Simulation summary

At the DFT-r2SCAN level, Ca2NiPdN (P4/mmm) shows a real part of the relative permittivity at 633 nm of 3.3 and an imaginary part of the dielectric constant at a wavelength of 633 nm of 16.

At the DFT-r2SCAN level, HfSnY (P4/nmm) shows a plasma energy ħω_p of 2.66 eV, an RMS Fermi velocity of 3.52 ×10⁵ m/s, a ρ0 × λ of 25.8 ×10⁻¹⁶ Ω m², an ωp,min of 1.55 eV, a maximum plasma frequency of 3.06 eV and a ρλ product along the best axis of 19.6 ×10⁻¹⁶ Ω m².

According to DFT-r2SCAN, B4CaNi6 (P-3m1) has a real part of the relative permittivity at 633 nm of -0.60 and an imaginary part of the dielectric constant at a wavelength of 633 nm of 13.

At the DFT-r2SCAN level, Ba2Rh5Sb4 (Fmmm) shows an absorptive part of the interband relative permittivity at 0.5 eV of 73, an absorptive part of the interband relative permittivity at 0.75 eV of 38, an absorptive part of the interband relative permittivity at 1 eV of 20, an absorptive part of the interband relative permittivity at 1.25 eV of 12, an absorptive part of the interband relative permittivity at 1.5 eV of 12 and an absorptive part of the interband relative permittivity at 2 eV of 14.

At the r2SCAN+U level, CuF6LiPd (Pc) shows an E_above_hull of 19 meV atom⁻¹ and a calculated density of 4.73 g/cm³.

According to r2SCAN+rVV10, Br2Sc2Se (R-3m) has a real part of the relative permittivity at 633 nm of -1.1 and an imaginary part of the dielectric constant at a wavelength of 633 nm of 8.2.

At the r2SCAN+U shifted to the HSE06 gap level, CeNaO12P4 (P21/c) shows a refractive index nb at 589 nm of 1.55, an index of refraction along a at a wavelength of 589 nm of 1.56 and an index of refraction at 589 nm for light polarized perpendicular to the ab-plane of 1.58.

According to DFT-r2SCAN, Ag2AuMg4Pd (R-3m) has a Vzz(Pd) of -0.72 ×10²¹ V/m², a Pd quadrupolar asymmetry parameter ηQ of 0.00, a magnitude of e²qQ/h at the Pd site of 11.5 MHz, a highest pure quadrupole resonance frequency of palladium of 3.44 MHz, a Vzz(Ag) of 0.20 ×10²¹ V/m² and an Ag quadrupolar asymmetry parameter ηQ of 0.00.

According to DFT-r2SCAN, Al6CuMn5 (Cmmm) has a magnetization M of 0.2 μ_B/atom.

According to DFT-r2SCAN, Ag3GaZn2 (Cmcm) has an unscreened free-electron (Drude) plasma energy of 6.13 eV, a lowest unscreened intraband plasma energy over electric-field directions of 5.99 eV, a lowest volume plasmon energy Ep of 10.12 eV, a Q_LSP (−ε′/ε″) at 633 nm of 1.2, a solar absorptivity of the opaque material of 20 % and a visible light transmission (VLT) through a 10 nm film of 18 %.

According to DFT-r2SCAN, Ge3La3Ni (C2/m) has a μ0M of 0.073 T and a spin polarization at EF of 6 %.

At the DFT-r2SCAN level, TaPd5Al4 (P4/mmm) shows a ⟨q_Bader⟩(Ta) of 1.00 e, a ⟨q_Bader⟩(Pd) of -1.68 e and a ⟨q_Bader⟩(Al) of 1.85 e.